Calculated properties

crystal & symmetry & method & mean atomic volume [Å3/atom] \\
\hline
LaCuGe$_2$ & Cmcm, No. 63 & DFT (PBEsol) & 19.6 \\
Pt$_4$Pd$_4$Bi & I4/mmm, No. 139 & MACE-MPA-0 (machine-learned potential) & 16.5 \\
La$_5$YIn$_6$ & Immm, No. 71 & DFT (PBEsol) & 28.8 \\
Ag12In2Sn & I4/m & r2SCAN meta-GGA & 18.3 \\
Ba$_2$MoS$_4$ & I4/mmm, No. 139 & r2SCAN meta-GGA & 25.1 \\
Hg3S2Se & Cmc21 & DFT (PBEsol) & 26.5 \\
ordered SiS$_{0.5}$Se$_{1.5}$ & C2/m, No. 12 & r²SCAN+D3(BJ) & 27.1 \\
AgAuSn$_8$ & C222, No. 21 & r2SCAN meta-GGA & 25.6 \\